- diamond-cubic Ge in Fd-3m, No. 227, substitutional Mn atom (Mn(Ge)), net spin 3 μB at charge 0 and 4 μB at charge -1: HSE06 (remark: may be a broken-symmetry spin state; such values missed their lab check) photoluminescence linewidth at 0 K for recombination of a conduction-band electron with the defect in charge state 0 0.06 eV, PL band width W(0 K) for hole capture by the -1 state 0.04 eV
- alpha-quartz SiO2, Au-on-Si substitution (Au(Si)), net spin 2 μB at charge +1 and 1 μB at charge 0: HISS (remark: such values missed their lab check) photoluminescence linewidth at 0 K for recombination of a conduction-band electron with the defect in charge state +1 0.62 eV
- monoclinic HfO2 in P21/c, No. 14, P-on-Hf substitution (P(Hf)), net spin 0 μB at charge +1 and 1 μB at charge 0, in a metastable form at charge 0: HISS (remark: one charge is never the lowest (negative U); the host also self-traps holes; such values missed their lab check) PL band width W(0 K) for hole capture by the 0 state 0.56 eV
- wurtzite AlN in P63mc, No. 186, Hg-on-Al substitution (Hg(Al)), net spin 2 μB at charge +1 and 1 μB at charge 0: r2SCAN (remark: such values missed their lab check) photoluminescence linewidth at 0 K for recombination of a conduction-band electron with the defect in charge state +1 0.41 eV
- zincblende GaAs, As vacancy next to a Si-on-Ga substitution (V(As)–Si(Ga)), net spin 1 μB at charge +1 and 0 μB at charge 0: HSE06 (remark: one charge is never the lowest (negative U); such values missed their lab check) photoluminescence linewidth at 0 K for recombination of a conduction-band electron with the defect in charge state +1 0.19 eV
- Si-I, interstitial H next to a substitutional Pt atom (H(i)–Pt(Si)), net spin 1 μB at charge 0 and 0 μB at charge -1: DD-r2SCAN (remark: the spin is unsure; such values missed their lab check) photoluminescence linewidth at 0 K for recombination of a conduction-band electron with the defect in charge state 0 0.10 eV, PL band width W(0 K) for hole capture by the -1 state 0.11 eV
- alpha-Al2O3, P-on-O substitution (P(O)), net spin 0 μB at charge +1 and 1 μB at charge 0: r2SCAN (remark: a lower electronic state was found; such values missed their lab check) photoluminescence linewidth at 0 K for recombination of a conduction-band electron with the defect in charge state +1 0.83 eV, PL band width W(0 K) for hole capture by the 0 state 0.55 eV
- zincblende SiGe in F-43m, No. 216, interstitial W (W(i)), an ordered alloy, net spin 1 μB at charge +1 and 0 μB at charge 0: HISS (remark: such values missed their lab check) photoluminescence linewidth at 0 K for recombination of a conduction-band electron with the defect in charge state +1 0.10 eV, PL band width W(0 K) for hole capture by the 0 state 0.11 eV